Calculated properties

Zr₂Br₃Cl in P6̄m2 was studied in r2SCAN+rVV10, where its volume equals 24.0 Å³ per atom. GeTaS₃ in P2₁/m was studied in r2SCAN+rVV10, where its volume equals 20.4 Å³ per atom. Within r2SCAN+rVV10, TlCl₃ in P6₃/m is found to have a volume of 26.2 Å³ per atom. Ac2MnSiO6 in Fm-3m was studied in r2SCAN, where its volume equals 12.1 Å³ per atom.